{"formula": "HfO2:(Gd,F) in the polar Pca2₁ phase, 6.25% cation-site Gd and 3.12% anion-site F", "case": "stress-free, one quasi-random Hf30Gd2O62F2 cell", "xc": "r2SCAN+rVV10", "CN_eff(Gd)": 6.9}
{"formula": "gadolinium-doped HfO2 in the polar Pca2_1 phase, Gd on 6.25% of cation sites with compensating V_O on 1.56% of O sites", "case": "clamped to the polar phase's (111) plane at -1% biaxial strain, in its own lowest orientation, one quasi-random Hf30Gd2O63 cell", "xc": "r2SCAN+rVV10", "CN_eff(Gd)": 6.4, "mean bond distance of Gd to its bonded neighbours [Å]": 2.282, "CN_eff(Hf)": 6.7, "mean bond distance of Hf to its bonded neighbours [Å]": 2.123, "CN_eff(O)": 3.4, "mean bond distance of O to its bonded neighbours [Å]": 2.127}